First-principles data

| formula | case | method | remark | result |
|---|---|---|---|---|
| uncovered cubic TaN(100) in a distorted form | reaction Hf(NMe2)4 → Hf(NMe2)3* + NMe2* (Hf(NMe2)4 = tetrakis(dimethylamido)hafnium), 1.54 nm² cell | r2SCAN+rVV10 | a structure isn't fully relaxed; the ideal slab's distortion is peculiar to this cell | d_TS(Hf–N) of the bond cleaved in the reaction 3.63 Å; lower limit on the imaginary-mode wavenumber at the TS 116 cm-1 |
| bare TiC(100) | reaction HfCp(NMe2)3 → Hf(C5H5)(NMe2)2* + NMe2* (HfCp(NMe2)3 = (cyclopentadienyl)tris(dimethylamido)hafnium), 1.21 nm² cell | r2SCAN+rVV10 | crowded by its periodic images; the saddle covers only part of the step; the saddle may be that of another motion | d_TS(Hf–N) of the bond cleaved in the reaction 3.84 Å; lower limit on the imaginary-mode wavenumber at the TS 288 cm-1; ΔZPE‡ relative to the separated reactants 0.11 eV |